amorphous Si$_{46}$N$_{32}$C$_{26}$H$_{28}$ (SiCN:H, [H] = 21 at.%), one CO molecule, most stable site in a single supercell, center 2.65 Å from the nearest unperturbed host atom, shortest guest–host distance d(C–H) = 2.53 Å, static
functional: r2SCAN+rVV10
remark: the glass is a bond-switching model; for the intact gas, which may also react with the glass
guest harm. vib. freq. (highest, glass fixed): 2180 1/cm
2nd highest harmonic frequency from the guest-only partial Hessian: 100 1/cm
3rd highest harmonic frequency from the guest-only partial Hessian: 80 1/cm
4th highest harmonic normal-mode frequency of the gas species with the glass network fixed: 60 1/cm
5th highest harmonic normal-mode frequency of the gas species with the glass network fixed: 50 1/cm

amorphous HfO$_2$ film surface with an areal OH density of 6.7/nm², tetrakis(ethylmethylamido)hafnium adsorbed on a full inhibitor layer of butanethiol (bound by BuSH + OH* → C4H9S* + H2O; 3.3 per nm²), simulation cell cross-section 1.19 nm²
functional: transition-state theory on rev-vdW-DF2//r2SCAN+rVV10
remark: not checked against measurements; one patch of a glass that a learned potential made; with estimated vibrations
lg(k$_{des}$/s⁻¹), molecular desorption, T = 150 °C: 12.6

insertion channel of the gas-phase SiH$_2$ + WO$_2$Cl$_2$ reaction leading to WO$_2$(SiH$_2$Cl)Cl
functional: CCSD(T)//ωB97X-D3(BJ)
remark: the same calculation in ωB97M-V missed its lab check on transition metals' reaction enthalpies
enthalpy of reaction at 298 K: -194.1 kJ/mol

polar orthorhombic (Pca21) ZrO2, (111) film at -3% biaxial strain, uniform polarization reversal with oxygen crossing the cation planes, through Pbcm
functional: r2SCAN
remark: not checked against measurements
ferroelectric switching energy barrier: 113.3 meV per formula unit
c-axis spontaneous polarization, half the polarization change on switching: 64.7 μC/cm²